Simulation summary

the aqueous cleavage of the B-N bond of B(OH)2-NHBH2 (a cluster model of boron nitride) by water, 3 further explicit waters, in pure water, associative path / LC-ωPBE-D3(BJ)/SMD//B3LYP-D4 (remark: this method missed its lab check) / free energy of the pre-reaction complex with respect to the isolated reactants at 25 °C 17.6 kJ/mol / Gibbs free energy of TS2 (3 H transfers) relative to the separated reactants at 25 °C 93.5 kJ/mol / ΔG(IM2) relative to isolated reactants (adduct, T = 25 °C) 63.5 kJ/mol / ΔG of the product complex vs. separated reactants (25 °C) -14.0 kJ/mol
FeSi2 (P4/mmm, No. 123), chemical (antisite) disorder, degree of long-range order 0.74 on a scale from 0 (random) to 1 (ordered), ferromagnetic initial guess / r2SCAN on PBEsol geometries (remark: not fully relaxed; this functional tends to overestimate metals' moments) / average local moment magnitude 0.20 μB / max. abs. site magnetic moment 2.66 μB
substitutional Si on the C site near the SiO2/4H-SiC(11-20) interface, interface 1, 2.0 Å deep in SiC (4H polytype), site with Si coordination number 4 / r²SCAN (remark: one site in one model; includes a wider rearrangement of the stack; the same calculation in HSE06 missed its lab check) / effective U for charge state +1 0.06 eV / effective U for charge state 0 2.32 eV / effective U for charge state -1 0.32 eV
CoSi2 (Fm-3m, No. 225), Nb impurity, rich limits from the elemental reference phases or the onset of spontaneous vacancy formation, neglecting secondary compound phases / optB86b-vdW on r2SCAN geometries (remark: not checked against measurements) / activation energy for interstitial diffusion at equilibrium under Co-rich conditions, referenced to the most stable site 3.01 eV / activation energy for interstitial diffusion at equilibrium under Si-rich conditions, referenced to the most stable site 2.58 eV
interstitial O near the interface of amorphous Al2O3 on amorphous InGaZnO4, 1.5 Å into the amorphous InGaZnO4 from interface 2, bonded to 1 In + 2 O at charge +2, bonded to 1 Al + 1 Ga + 1 In + 1 Zn at charge -2 / HISS (remark: one site in one model; a metastable level in HSE06; the same calculation in HSE06 missed its lab check) / trap energy ET − EV for the +1/0 transition, with respect to the a-InGaZnO4 valence band 2.17 eV
monoclinic ZrO2 (P21/c), Mg on Zr's site next to N on O's site, charge +2, spin 1/2, on the O site with 3 Zr at a mean 2.09 Å, about C1 symmetry, nucleus: N with 2 O at 1.31 to 1.36 Å, 1 Mg at 2.03 Å and 1 Zr at 2.63 Å, part of the defect and with the most spin / r2SCAN on HSE06 geometries / quadrupolar coupling constant CQ for nitrogen-14 4.82 MHz / Voronoi atomic spin population ρ 0.536 electrons
TaN (P-62m, No. 189), palladium diffusion via vacancies, substitutional on the Ta site, paired with V_Ta / r²SCAN (remark: not checked against measurements; activation energies built on it missed their lab check) / Em along [001] 3.75 eV / upper limit on the migration energy for diffusion in all three dimensions 5.27 eV / peak energy of the highest impurity–vacancy exchange step, measured from the most strongly bound impurity–vacancy pair 3.75 eV
cubic Y2O3, N_{O}-N_{O} associate, lowest-energy configuration for each charge state / DD-r2SCAN (remark: depends on the cell's size; its two charges lie on unlike sites or axes; not checked against measurements) / (3+/4+) transition level above the valence band 1.35 eV / pressure coefficient of the energy separation from the VBM up to the (+4/+3) level -16 meV/GPa / d[EC − ε(+4/+3)]/dP 45 meV/GPa
amorphous In-Ga-O with In:Ga = 3:1, O atom (bonded to 2 In and 2 Ga; 3.46 Å from the defect) at interstitial H (charge -1; as a hydroxyl; nearest metals Ga at 2.7 Å, Ga at 2.7 Å, In at 2.8 Å, In at 2.8 Å and Ga at 3.2 Å) / HSE06 on r2SCAN geometries (remark: such values missed their lab check; a learned potential made the glass; metals trap two of the electrons, and in HSE06 such forms are almost never as stable as charge +1; includes a lasting rearrangement of the glass) / ¹⁷O NMR quadrupolar coupling parameter C_Q -3.14 MHz
OSG (SiCOH) with a Si-CH2-Si to Si-O-Si ratio of 1:3 (Si32C16O48H32 cell), reaction Si-C + CH3OH → Si-OCH3 + H-C of one molecule with one Si-C bond, for one 1.86 Å Si–C bond selected for low transition-state energy, attacked Si coordinated by 3 O and 1 C, leaving C by 2 H and 2 Si, at 110°, 110° and 112° to the breaking bond / rev-vdW-DF2 on r2SCAN+rVV10 geometries (remark: the same calculation in r2SCAN+rVV10 missed its lab check on reaction energies; the glass is a bond-switching model) / net reaction energy E_rxn (reference: molecule in vacuum and empty glass matrix, negative values favorable) -0.71 eV
periclase (MgO), Ti_{Mg}-Ga_{Mg} associate, 0 charge state, S = 1/2, near-C2v symmetry / HSE06 (remark: this charge is never the stable one) / total spin population on the Ga atoms -0.06 electrons / total spin population on the Mg atoms 0.02 electrons / total spin population on the O atoms 0.04 electrons / total spin population on the Ti atoms 0.99 electrons
the aqueous conversion of [Fe(C3H2O4)2(H2O)2]²⁻ (octahedral, quintet, ligand bound by 4 carboxyl O) to [Fe(C3H2O4)2(H2O)]²⁻ (square pyramidal, quintet, ligand bound by 4 carboxyl O), balanced by liquid water; ligand, in any protonation state: malonate / PBE0-D3(BJ)/SMD//B3LYP-D4 with no outer waters (remark: not checked against measurements) / ΔG⦵ at 25 °C 2.4 kJ/mol
reaction NiCp(NO)* → Ni(cyclo[CCHCHCHCH])(NO)* + H* on Al-terminated Ni2Al3(10-11) / r2SCAN+rVV10//rev-vdW-DF2 (remark: the same calculation in rev-vdW-DF2 missed its lab check; it probably has a faster way to split; only an estimate, as no saddle converged; further bonds break past the saddle) / activation energy from the adsorbed reactant 0.49 eV / Ea,app (from the gas-phase reactant) -3.12 eV
aqueous cleavage of the Si-Si bond of SiF-Si across the dimer of a nine-atom cage cut from Si(100) and capped with H (a cluster model of silicon) by water, microsolvated by 3 additional waters, in pure water, associative channel / ωB97M-V/C-PCM//B3LYP-D4 (remark: this method missed its lab check) / largest free energy barrier at 25 °C measured from the reactants or any preceding minimum 87.4 kJ/mol / log₁₀(k_TST/s⁻¹) per bond (pure H₂O, 25 °C) -2.5
reactant complex of the gas-phase reaction Hf(N(CH3)2)3Cp + HOSiH2OSiH2OH → Hf(OSiH2OSiH2OH)(N(CH3)2)2Cp + HN(CH3)2, singlet; path: direct proton transfer from the second OH; second reactant: a molecular model of a pair of neighbouring silanols; surface modeled: silica / ωB97X-D3(BJ) / r_Hf–O (bond formed during the reaction) 2.25 Å / Mayer bond order of the Hf–O bond formed in the reaction 0.36 / r_H–N (bond formed during the reaction) 4.95 Å / Mayer bond order of the H–N bond formed in the reaction 0.00 / r_H–O (bond formed during the reaction) 1.92 Å / Mayer bond order of the H–O bond formed in the reaction 0.09
AlCp adsorbed on Al-terminated NiAl(100) / optB88-vdW//rev-vdW-DF2 (remark: the same calculation in rev-vdW-DF2 missed its lab check; an adsorbate's ring lies on the surface, and has nearly left its metal) / formation energy (against AlCp(g)) -2.61 eV / E_form (ref. Al(s), CH4(g), H2(g)) 3.98 eV
Ge(111) with every top Ge atom bearing a single H, etch step (*Ge)2GeI2 + I(g) → (*Ge)GeI3 + *Ge• (I• breaking the Ge-Ge back bond; once the site has reacted with 1 HI), lateral cell area of 1.25 nm² / r2SCAN+rVV10 (remark: its electronic state is in doubt) / Ge-I separation at the saddle point (bond formed in the reaction) 3.38 Å / Ge-Ge interatomic distance at the saddle point, a bond the reaction breaks 2.59 Å / ω_imag at the TS, lower bound on its absolute value 80 1/cm
bare rutile SnO2(110), etch step NF3(g) → 2 F (each on 1 Sn) + NF (on 1 O) (NF3 breaking its N-F bond), 1.29 nm² cell / transition-state theory on rev-vdW-DF2//r2SCAN+rVV10 (remark: not checked against measurements; sensitive to the slab's thickness) / log10 of the elementary-step rate per free surface site in s⁻¹ from the gas at p = 1 Torr and T = 250 °C 3.7 / log10 of the elementary-step rate per free surface site in s⁻¹ from the gas at p = 1 Torr and T = 600 °C 3.1 / base-10 logarithm of the first-order rate constant in s⁻¹ for reaction of the adsorbed reactant at 25 °C 11.0 / base-10 logarithm of the first-order rate constant in s⁻¹ for reaction of the adsorbed reactant at 250 °C 11.5 / base-10 logarithm of the first-order rate constant in s⁻¹ for reaction of the adsorbed reactant at 600 °C 11.8
Cu(P(CH3)3)(acac) adsorbed on Al/Cu-terminated θ-CuAl2(101), acac: acetylacetonate / r2SCAN+rVV10//rev-vdW-DF2 (remark: the same calculation in rev-vdW-DF2 missed its lab check; some starts fell apart, so it may be short-lived) / energy of adsorption (negative = exothermic) -3.04 eV / formation energy relative to Cu(s), CH4(g), H2O(g), PH3(g) and H2(g) 4.86 eV
OH⁻-induced splitting of the Si–N bond of the water-solvated silicon nitride cluster Si(NH2)3-NH2, 2 additional explicit water molecules, 1 M etchant, associative mechanism / ωB97M-V/C-PCM//B3LYP-D4 (remark: this method missed its lab check; in ωB97M-V/SMD it lies below a neighboring minimum, so is no barrier from that side) / relative Gibbs energy of TS2 (hydrogen transfer, 25 °C, separated reactants as zero) 40.8 kJ/mol
gaseous SiFClI, name: chlorofluoroiodosilyl radical / binary-encounter-Bethe (BEB) theory on Hartree-Fock orbitals with an ωB97M-V threshold (remark: this method missed its lab check) / peak electron-impact TICS 11.3 Å²
AlClF2 adsorbed on Al-terminated D023-ZrAl3(110) / RPBE//rev-vdW-DF2 (remark: the same calculation in rev-vdW-DF2 missed its lab check) / energy of adsorption (negative = exothermic) -1.68 eV / formation energy relative to Al(s), HCl(g), HF(g) and H2(g) -4.99 eV
free-standing 1T-ZrS2 ML with CH in place of one S atom / r2SCAN+rVV10 (remark: such values missed their lab check) / (+/2+) double donor level above the valence band -0.58 eV / (+/2+) double donor level below the conduction band 2.12 eV / absolute (+2/+1) transition level (vacuum level = 0) -7.38 eV / (−/+) transition level above the valence band 0.57 eV / (−/+) transition level below the conduction band 0.97 eV / absolute (+1/-1) transition level (vacuum level = 0) -6.23 eV
B4 ZnO, Li_{i}-Li_{Zn} associate, charge 0, Cs symmetry, local vibrational mode: the 8th highest of 8, in a phonon gap / r²SCAN (remark: its lab check passed, but had no case like this; the structure may be metastable in r2SCAN) / vibrational frequency in the harmonic approximation 279 1/cm / harmonic vibrational wavenumber for ⁶Li replacing ⁷Li on both of the defect's Li atoms 285 1/cm
CH3(ads) on (Al,Rh)-terminated RhAl(110) with CH2CHCH2(ads) already present at 3.0 nm⁻², simulation cell of 1.01 nm² in the surface plane / RPBE//rev-vdW-DF2 (remark: the same calculation in rev-vdW-DF2 missed its lab check on clean surfaces) / energy of adsorption (negative = exothermic) -1.31 eV / shift in adsorption energy vs. the clean surface (positive if weaker) 0.04 eV
ordered AlSb0.125As0.875 (F-43m, No. 216), Re_{Al}, ordered alloy, 16e site, 3 As + 1 Sb neighbours at a mean 2.49 Å / r2SCAN with HSE06 band edges (remark: spin-orbit coupling matters here, and is left out; less sure for a partly filled d or f shell) / (0/+) donor level above the valence band 0.75 eV / (0/+) donor level below the conduction band 0.90 eV
GeTe (R3m, No. 160), polar rhombohedral, pulled along [2-1-10], all other stress components relaxed to zero / r²SCAN (remark: past the first instability in r2SCAN) / transverse strain perpendicular to the loading direction and to [01-10] at 20% tensile strain 0.4 % / transverse strain perpendicular to the loading direction and to [01-10] at 22.5% tensile strain 1.6 % / transverse strain perpendicular to the loading direction and to [01-10] at 25% tensile strain 2.8 % / transverse strain perpendicular to the loading direction and to [01-10] at 27.5% tensile strain 3.5 %
α-Al2O3 (R-3c), Pt on Al's site, net spin 1 μB at charge +2 and 0 μB at charge +1 / r2SCAN + one-dimensional multiphonon theory with HSE06 coupling (remark: one charge would lose its carrier to a band; from an extrapolated curve; such values missed their lab check badly, and real capture can be far faster) / direct nonradiative multiphonon hole capture cross section at T = 300 K, initial charge state +1 7.5e-24 cm²
HfSiO4 (I41/amd, No. 141), vanadium on the hafnium site, lowest-energy configuration for each charge state / HSE06 (remark: the supercell may bias an open shell's anisotropy; not checked against measurements) / lowest eigenvalue of the elastic dipole tensor in charge state -2, with the Fermi level at the VBM (positive for lattice expansion) 5.9 eV / median eigenvalue of Pij for q = -2 and EF = Ev (positive = lattice expansion) 7.0 eV / highest principal component of the elastic dipole tensor, P_max (charge state -2, Fermi level at the valence band maximum, positive for expansion of the host) 13.9 eV
O vacancy near the o-HfO2(100)/a-Al2O3 interface, 5.9 Å into orthorhombic HfO2 from interface 1, site bonded to 3 Hf / r²SCAN (remark: one site in one model; the same calculation in HSE06 missed its lab check) / effective U for charge state 0 1.05 eV / effective U for charge state -1 -0.12 eV
ordered Hf0.5Zr0.5O2 (Pc, No. 7), Y_{Zr}-C_{O} associate, polar orthorhombic phase, Hf and Zr in alternate (001) planes, charge +1, on the O site with 2 Zr at 2.04 to 2.16 Å and 1 Hf at 2.13 Å, atom: Y with 7 O at 2.20 to 2.84 Å and 1 C at 2.60 Å, part of the defect / HSE06 ΔSCF on r2SCAN geometries (remark: such values missed their lab check, which had only other elements) / Y 3d core-level binding energy shift relative to substitutional Y on the Hf site in charge state -1 0.84 eV
adlayer of dmbd on Al/Ru-terminated RuAl(110), 1.77 nm² cell, dmbd: 2,3-dimethylbutadiene / RPBE//rev-vdW-DF2 (remark: not checked against measurements; lies above a mixture of thinner and denser layers in rev-vdW-DF2) / mean adsorption energy per adsorbate at 2.8 per nm² (negative values mean binding) 0.33 eV